Computed values

LiVCo$_2$ (Fm-3m, No. 225) was studied in DFT (PBE), where its ρ equals 6.68 g/cm^3, its energy above the convex hull of competing phases equals 97 meV/atom, its cohesive energy per atom equals 4.30 eV atom⁻¹ and its total density of states (TDOS) at E$_F$ equals 0.26 per eV per atom.
LiSrP (P-6m2, No. 187) was studied in LAK, where its formation energy per atom equals -1.02 eV atom⁻¹.
ordered ScSeI$_{0.5}$Br$_{0.5}$ (Pmm2, No. 25) was studied in r2SCAN+rVV10, where its magnetic moment equals 0.00 Bohr magnetons per atom.
As measured, BeS (F-43m) has a density of 2.36 g/cm³ (cubic, 298 K) and a cohesive energy of 824 kJ/mol, or 4.27 eV per atom (heats of formation). zinc-blende BeS (F-43m) was studied in DFT (r2SCAN), where its ρ equals 2.36 g/cm^3, its energy above the convex hull of competing phases equals -1222 meV/atom and its cohesive energy per atom equals 4.60 eV atom⁻¹.
Within DFT (PBE), MgPtSn (F-43m, No. 216) is found to have a ρ of 8.74 g/cm^3, an energy above the convex hull of competing phases of -24 meV/atom, a cohesive energy per atom of 4.07 eV atom⁻¹ and a total density of states (TDOS) at E$_F$ of 0.44 per eV per atom.
RbMgIBr$_2$ (P4/mbm, No. 127) was studied in HSE06, on r2SCAN's cells, where its HSE06 bandgap pressure coefficient dE_g/dP equals 164.2 meV per GPa and its HSE06 band gap volume deformation potential equals -4.14 eV.
MoF$_3$ (Pm-3m, No. 221) was studied in r2SCAN+U, where its calculated min. direct gap equals 4.17 eV.
Lu3Y2P4 (R-3m) was studied in DFT (PBE), where its mean atomic volume equals 23.3 Å^3/atom.
Within DFT (r2SCAN), Co$_2$NiPt (I-4, No. 82) is found to have a formation energy per atom of -0.04 eV atom⁻¹.
Within DFT (PBE), Cs3LiPb4 (Cmcm) is found to have a mean atomic volume of 49.2 Å^3/atom.
Within r2SCAN+D4, PH$_3$Cl$_2$ (R-3m, No. 166) is found to have a formation energy per atom of -0.40 eV atom⁻¹.
Within r2SCAN+U, Rb2CoPtF6 (Fm-3m) is found to have a calculated band gap of 1.87 eV.